First-principles data

Within HSE06, Hg2GeSiP4 (space group I-4) is found to have an E_f of -0.08 eV/atom.
Within r2SCAN+rVV10, rhombohedral K2Sn2O3 (space group R-3m) is found to have an E_f of -1.63 eV/atom.
SrMnGe2O6 (space group C2/c) was studied in r2SCAN+U+rVV10, where its E_f equals -2.32 eV/atom.
Sr2NiGa (space group R3m) was studied in r²SCAN, where its E_f equals -0.29 eV/atom.
Within r2SCAN+rVV10, KCuZrS3 (space group Cmcm) is found to have an E_f of -1.50 eV/atom.
Li2SrI4 (space group Cmmm) was studied in r2SCAN+rVV10, where its E_f equals -1.57 eV/atom.
perovskite CaSnO3 was studied in HSE06, where its E_f equals -2.30 eV/atom.
CaInSb (space group Cmcm) was studied in r2SCAN+rVV10, where its E_f equals -0.79 eV/atom.
TcGaSi (space group I4mm) was studied in r²SCAN, where its E_f equals -0.45 eV/atom.
Within PBEsol, Co3Al3Si4 (space group Im-3m) is found to have an E_f of -0.53 eV/atom.
Mn3B (space group Cmcm) was studied in r²SCAN, where its E_f equals -0.22 eV/atom.
Within HSE06, Li23CuNb8O32 (space group Cm) is found to have an E_f of -2.45 eV/atom.
ZrAl3-type Pd3In (space group I4/mmm) was studied in r²SCAN, where its E_f equals -0.50 eV/atom.
HfTa2Si6 (space group C222) was studied in r²SCAN, where its E_f equals -0.47 eV/atom.
Within r²SCAN, Ba2LuNbO6 (space group Fm-3m) is found to have an E_f of -3.41 eV/atom.
SrCo2F6 (space group P-31m) was studied in r2SCAN+rVV10, where its E_f equals -2.90 eV/atom.
Ba2Mg6Si3 (space group C2/m) was studied in r²SCAN, where its E_f equals -0.14 eV/atom.
CaLaN4 (space group C2) was studied in r²SCAN, where its E_f equals -0.82 eV/atom.
Within r²SCAN, Cs2NaGaP2 (space group Ibam) is found to have an E_f of -0.60 eV/atom.
Within r2SCANh, AgCu7In8Te16 (space group I-4) is found to have an E_f of -0.42 eV/atom.
GaSiSe (space group R3m) was studied in r2SCAN+D4, where its E_f equals -0.14 eV/atom.
Nd8AlCr7O24 (space group P-1) was studied in r2SCAN+U, where its E_f equals -3.22 eV/atom.
Within HSE06+D3, CrW7S16 (space group P-6m2) is found to have an E_f of -0.85 eV/atom.
Si2Te3 (space group P-31m) was studied in r2SCAN+D4, where its E_f equals 0.00 eV/atom. Measurements on Si2Te3 (P-31c) find a formation enthalpy of -18.3 kcal/mol (mass spectrometry of vapour).
Within r2SCAN+rVV10, NbSe (space group P-6m2) is found to have an E_f of -0.71 eV/atom.
Within r2SCAN+rVV10, Zn4TeS3 (space group P-43m) is found to have an E_f of -0.81 eV/atom.
Within r²SCAN, Hf5CN4 (space group R-3m) is found to have an E_f of -1.75 eV/atom.
Bi2CdO4 (space group P2/c) was studied in r²SCAN, where its E_f equals -1.16 eV/atom.
Within PBEsol, Ti5Si2C3 (space group R-3m) is found to have an E_f of -0.90 eV/atom.
Fe5Pd (space group Cmmm) was studied in r²SCAN, where its E_f equals -0.02 eV/atom.
Within r²SCAN, ZnAlAsSe (space group Pmn2_1) is found to have an E_f of -0.74 eV/atom.
CaBi4O9 (space group P2/c) was studied in r²SCAN, where its E_f equals -1.41 eV/atom.